Simulation summary

cubic RuTa₁₅ (Pm3̄m, no. 221); r²SCAN; shear elastic modulus 59.2 GPa; Young's modulus E 162 GPa; lateral contraction ratio ν 0.37; ρ_calc 16.5 g/cm^3; bulk modulus under hydrostatic loading 211 GPa; universal anisotropy index (5G_V/G_R + K_V/K_R − 6) 0.00
α-Cu₂BaSe₂; r²SCAN; shear elastic modulus 30.7 GPa; Young's modulus E 79.4 GPa; lateral contraction ratio ν 0.29; ρ_calc 6.47 g/cm^3; bulk modulus under hydrostatic loading 63.0 GPa; universal anisotropy index (5G_V/G_R + K_V/K_R − 6) 0.23